| Compound | Space group | Method | Magnetic moment [μB/atom] |
|---|---|---|---|
| Ba2Cu2O3 | C2/m | DFT-r2SCAN | 0.00 |